Calculated properties

Compound & Symmetry & System & Theory & sub-direct-gap refractive index at 589 nm calculated with the HSE06 hybrid functional & Birefringence Δn at 589 nm from the HSE06 band structure (for a photon energy below the direct gap) \\
\hline
BiGaO3 & Pcca & wavelength: 589 & HSE06 with independent particles, at 589 nm & 2.14 & 0.090 \\
wurtzite GaN & P63mc & wavelength: 589 & HSE06 with independent particles, at 589 nm & 2.24 & 0.028 \\
Ca3SbBO3 & P63/mmc & wavelength: 589 & HSE06 with independent particles, at 589 nm & 2.40 & 0.094 \\
perovskite lanthanum scandate & - & wavelength: 589 & HSE06 with independent particles, at 589 nm & 2.05 & 0.034 \\
STO & Amm2 & wavelength: 589 & HSE06 with independent particles, at 589 nm & 2.22 & 0.016 \\
Y3AlO6 & Cmc21 & wavelength: 589 & HSE06 with independent particles, at 589 nm & 1.859 & 0.017 \\
Ta2O5 & Pmmn & wavelength: 589 & HSE06 with independent particles, at 589 nm & 2.08 & 0.270 \\